## gaseous Pt(CH3)2CpI
ωB97X-D3(BJ) results
μ$_{tot}$: 5.00 D

## gaseous Ti(CH3O)3Cl
ωB97X-D3(BJ) results
μ$_{tot}$: 4.28 D